Simulation summary

We ran HSE06 ΔSCF on an O atom (bonded to 4 Hf at 2.09 to 2.26 Å; 2.5 Å from the defect's centre; 3.9 Å into the amorphous HfO2 from the interface) at an O vacancy (charge 0; 5.3 Å into the amorphous HfO2 from the interface) in a stack of Si(001)–HfO2 interface (remark: atoms' shifts narrowly missed their lab check; one small model of the interface) and found that its ΔBE(O 1s) vs. the interior mean of defect-free amorphous HfO2 is -0.20 eV. When polar orthorhombic (Pca21) HfO2 with Ti on 12.5% of the cation sites ((111) film with εxx = εyy = -2% in the film plane, one Hf28Ti4O64 SQS supercell, all polar units switched together via the tetragonal phase) is calculated with r2SCAN+rVV10 (remark: the tetragonal structure is distorted), the V‡ per cation site is 32.69 Å³ and the calculated energy gap (at the transition state) is 3.56 eV. When an orthorhombic (Pca2_1) ZrO2(001) ferroelectric capacitor with B-terminated TiB2(0001) electrodes at zero bias (monodomain film of 8 cation layers, abrupt interfaces, TiB2 in the AlB2 structure strained to match it, cubic fluorite as the nonpolar reference, layer 1 at the tail of the polarization vector) is calculated with r2SCAN+rVV10 (remark: not checked against measurements), the DOS(EF) of cation plane 1 is 0.054 per eV per cation, the DOS(EF) of cation plane 2 is 0.0029 per eV per cation, the DOS(EF) of cation plane 3 is 0.00014 per eV per cation, the DOS(EF) of cation plane 4 is 1.2e-05 per eV per cation, the DOS(EF) of cation plane 5 is 1.9e-05 per eV per cation and the DOS(EF) of cation plane 6 is 0.00026 per eV per cation. When CF2C(O)O adsorbed on O-precovered Ir(111) with 5.8 O atoms per nm² (supercell area of 1.03 nm²) is calculated with rev-vdW-DF2, the Bader charge on the adsorbate (net) is -0.72 e, the adsorbate-induced work function change is 0.23 eV and the largest harmonic frequency of the adsorbed species is 1356 cm-1. We ran RPBE//rev-vdW-DF2 on the reaction CoCp(CO)2* → CoCp(CO)* + CO* on Si-terminated CoSi2(111) precovered with 6.1 Co per nm² (supercell area of 1.49 nm²) (remark: an adsorbed state may be short-lived; it may split as it lands) and found that its Ea from the adsorbed reactant is 0.08 eV. We ran one-shot HSE06 on r2SCAN+rVV10 orbitals and geometries on a free-standing (101) film of 6 cation layers cut from tetragonal (P42/nmc) ZrO2 (indexed on a 3.6 × 3.6 × 5.2 Å cell, bare, doped with 1 Zn for Zr and 1 O vacancy per 45 Å² cell, dopants in the middle layers) (remark: not checked against measurements; the doped film is only metastable; the k-mesh can miss a band edge) and found that its IP (surface with the higher vacuum level) is 7.90 eV, its ionization energy of the surface with the lower vacuum level is 7.61 eV, its E_vac − E_CBM at the surface with the higher vacuum level is 2.46 eV, its electron affinity (EA) on the lower-vacuum-level side is 2.17 eV and its calculated energy gap (counting any surface states) is 5.44 eV. When the (v_{O} + Ti_{Hf}) complex in polar orthorhombic hafnium dioxide (Pca2_1) (charge +1, spin 1/2, on the O site with 4 Hf at a mean 2.18 Å, about C1 symmetry, nucleus: Hf with 7 O at 2.09 to 2.24 Å, 3.69 Å from the atom with the most spin) is calculated with HSE06 hybrid DFT (remark: hardly checked against measurements for such a metal; the electron may be partly the host's own; the isotropic part lacks core polarization), the ¹⁷⁷Hf isotropic hyperfine parameter a_iso is 7.26 MHz and the dipolar ¹⁷⁷Hf hyperfine coupling constant T (A∥ = a_iso + 2T) is 0.38 MHz. We ran r2SCAN meta-GGA on Mn substituting for Al at the Σ3 (112)[1-10] symmetric tilt grain boundary in IrAl with the CsCl structure (substitutional at the most open Al site, one solute per 0.88 nm²) (remark: not checked against measurements) and found that its segregation energy from substitutional solution in the IrAl bulk (negative when the solute is bound) is 0.12 eV. We ran r2SCAN ΔSCF on r2SCAN+rVV10 geometries on an O atom (bonded to Ru, and to Ti of the surface; one of 2 alike) of intact adsorbed RuO4 on bare anatase TiO2(101) (coverage 0.86 per nm²) (remark: its lab check passed, but had no case like this) and found that its O 1s CLS in the initial-state approximation, relative to the substrate peak is 2.71 eV. When the band of the in-plane vibration of H bonded to three Rh (the higher in wavenumber of 2 such; one mode per cell) at the reacting site after the step N2H4 → NHNH2* + H* (N2H4 dissociates at a bond to H) on bare rhodium (111) substrate (1.0 nm² surface cell) is calculated with rev-vdW-DF2 (remark: not checked against measurements; the product may have lower forms), the infrared intensity I⊥ (per cell, field perpendicular to the surface plane) is 0.0 km/mol. When Pd_Si in WSi2(112) (tetragonal phase, Si termination, depth 0.5 Å) is calculated with r2SCAN+rVV10 on rescaled rev-vdW-DF2 geometries (remark: the same calculation in rev-vdW-DF2 missed its lab check on pure metals), the energy to replace one silicon atom with palladium using the elemental solids as reservoirs is -0.27 eV and the segregation energy relative to the equivalent site 4.4 Å below the surface (negative if this site is favored) is -2.47 eV. When a single In adatom on the Ni(100) surface is calculated with RPBE (remark: the same calculation in r2SCAN+rVV10 missed its lab check on metal adatoms), the adsorption energy referenced to the isolated gas-phase atom (negative if bound) is -2.835 eV.